Computed values

compound	symmetry	case	theory	remark	ΔE$_{f}$ [eV]
Sr$_{2}$AuZn$_{4}$Sn$_{3}$	P$\bar{4}$m2, #115	neutral $\mathrm{V_{Sr}}$ defect, 30-atom cell, from the pure elements	PET-OMat-S (machine-learned potential)	-	2.50
SnSi$_{6}$	C2/m, #12	neutral $\mathrm{Sn_{Si}}$ defect (site 5 of 6), 42-atom cell, Sn-rich	r2SCAN	-	0.45
NaLaTi2O6	R3	neutral Ti-on-Na antisite, 40-atom cell, from the pure elements	LDA	doubtful: it includes the strain energy of another functional's geometry	0.23
Ti3VTe6	R-3	neutral Ti vacancy (6-fold site), 30-atom cell, from the pure elements	MACE-MPA-0 (machine-learned potential)	-	1.90
Sr$_{4}$Mg$_{3}$Al	P4/mmm, #123	neutral $\mathrm{V_{Mg}}$ defect (8-fold site), 32-atom cell, from the pure elements	r2SCAN	doubtful	0.55
Ti$_{4}$NbCN$_{4}$	R3m, #160	neutral $\mathrm{V_{Ti}}$ defect (site 3 of 4), 40-atom cell, from the pure elements	PET-OMat-S (machine-learned potential)	-	2.97
NiZnAs	P4/nmm, #129	neutral $\mathrm{Zn_{Ni}}$ defect, 24-atom cell, from the pure elements	PBEsol	-	1.01
Zn6S5Se	Pm	neutral S interstitial, 24-atom cell, from the pure elements	r2SCAN+SOC	doubtful: it includes the strain energy of another functional's geometry	2.38
AsSeCl	-	neutral $\mathrm{As_{Se}}$ defect in a sheet, 36-atom cell, from the pure elements	LDA	doubtful: it includes the strain energy of another functional's geometry	1.15
Sn$_{5}$Ge$_{7}$	P3m1, #156	neutral $\mathrm{Cu_{i}}$ defect, 36-atom cell, Sn-rich	PBEsol	doubtful	0.74
BeCdSe$_{2}$	P$\bar{4}$m2, #115	neutral $\mathrm{V_{Be}}$ defect, 32-atom cell, from the pure elements	rev-vdW-DF2	doubtful: it includes the strain energy of another functional's geometry	3.02
TaNb$_{2}$N$_{3}$	P$\bar{3}$m1, #164	neutral $\mathrm{V_{Ta}}$ defect, 48-atom cell, from the pure elements	HSE06	doubtful: it includes the strain energy of another functional's geometry	2.11
Y8IrZn2	P-1	neutral Zn vacancy, 33-atom cell, from the pure elements	PBEsol	-	1.36
RbNa$_{5}$As$_{2}$	Immm, #71	neutral $\mathrm{V_{As}}$ defect, 32-atom cell, from the pure elements	PBEsol	-	1.92
Al$_{7}$P$_{3}$As$_{4}$	R3m, #160	neutral $\mathrm{V_{Al}}$ defect (site 5 of 7), 42-atom cell, from the pure elements	SevenNet-0+D3(BJ) (machine-learned potential)	-	2.75
Hf2AsP	P63/mmc	neutral As-on-P antisite, 32-atom cell, from the pure elements	r2SCAN	-	0.80
Ca$_{3}$Pd$_{2}$Au	Cmmm, #65	neutral $\mathrm{C_{i}}$ defect, 24-atom cell, from the pure elements	HSE06	doubtful: it includes the strain energy of another functional's geometry	2.42
Ca2Pt3AlGe4	P-4m2	neutral Pt-on-Ge antisite (site 3 of 3), 30-atom cell, from the pure elements	HSE06	doubtful: it includes the strain energy of another functional's geometry	0.14
MnFeGa$_{12}$	Amm2, #38	neutral $\mathrm{V_{Ga}}$ defect (next to 1 Fe, 9 Ga and 1 Mn), 28-atom cell, from the pure elements	OFR2	doubtful: it includes the strain energy of another functional's geometry	-0.40
Ru$_{6}$GeSi$_{5}$	Pmmm, #47	neutral $\mathrm{V_{Si}}$ defect (site 1 of 3), 24-atom cell, from the pure elements	HSE06	doubtful: it includes the strain energy of another functional's geometry	1.82
Cd$_{5}$ZnS$_{3}$Se$_{3}$	Cm, #8	neutral $\mathrm{V_{Cd}}$ defect (site 2 of 5), 24-atom cell, from the pure elements	PBEsol	doubtful	3.36
CdZn$_{7}$S$_{6}$Te$_{2}$	Cm, #8	neutral $\mathrm{Li_{i}}$ defect, 32-atom cell, from the pure elements	PBEsol	-	0.39
VMoIr$_{6}$	P$\bar{6}$m2, #187	neutral $\mathrm{Vac_{Ir}}$ defect (site 2 of 2), 24-atom cell, from the pure elements	r2SCAN	-	2.70
Li2ReO3	R-3c	neutral Li-on-Re antisite, 48-atom cell, from the pure elements	PBEsol	doubtful	-4.37